Simulation summary

Within HSE06 on r2SCAN+rVV10 geometries, a free-standing (100) film of 7 cation layers cut from antipolar orthorhombic (Pbca) Hf0.5Zr0.5O2 (indexed on a 10.0 × 5.2 × 5.1 Å cell, Hf and Zr in alternate planes, bare) (remark: not checked against measurements) is found to have a magnitude of the difference between its faces' vacuum levels of 0.15 eV.